Simulation summary

compound, space group, functional, result
Ga₂InMg₆, Immm, DFT (r2SCAN), mean Bader charge on magnesium atoms 1.35 e; mean Bader charge on indium atoms -2.91 e; mean Bader charge on gallium atoms -2.59 e
CaNa₂AsF, P4/mmm, r2SCAN shifted to the HSE06 gap, RI at 589 nm (polarization ⊥ c) 3.37; refractive index along the c axis at 589 nm 2.55
InP₃ (indium triphosphide), R-3m, DFT (r2SCAN), single-crystal elastic constant C11 139 GPa; single-crystal elastic constant C12 50.2 GPa; single-crystal elastic constant C13 30.0 GPa; single-crystal elastic constant C33 70.9 GPa; single-crystal elastic constant C44 15.5 GPa; single-crystal elastic constant C14 2.2 GPa
GaZn₃GdBaO₇, P6₃mc, DFT (r2SCAN), m*_DOS (electrons) 0.21 m0; effective density of states in the conduction band at 300 K 2.5e+18 cm⁻³; ΔE to next CB (same spin) 1.73 eV; energy distance to the bottom of the conduction band of opposite spin 0.06 eV; hole eff. mass 2.6 m0; hole density-of-states effective mass 3.1 m0